Crystal; Space group; System; Functional; Remark; Total magnetic moment per atom [Bohr magnetons per atom]
Sc5CoGa4; No. 123; -3% biaxial (001) strain at constant perpendicular cell length; PBEsol; -; 0.1
MgMnCuPt; No. 216; -; r2SCAN+rVV10; not the ground state; 1.1
MnPd5Bi; P4/mmm; spins parallel; r²SCAN; -; 0.7
MoTlO4; No. 65; -; HSE06; -; 0.2
BaGdS2; No. 166; (0001)-plane biaxial strain: -2.4%; SCAN+rVV10; -; 1.8
Rb2AgRuF6; No. 225; -; MS1; -; 0.1
CrVHfN3; No. 156; -; LDA; -; 0.3
NaHoO2; No. 166; -; r2SCAN50; -; 1.0
WCo3; No. 223; FM; HSE06; -; 0.7
Zr2PdMn3Al2; No. 156; FM; PBEsol; -; 0.9
Nb5CrMn4; No. 123; -; MS0; -; 0.0
K2Pd2CoS4; Fmmm; spins ferromagnetic; r²SCAN; -; 0.1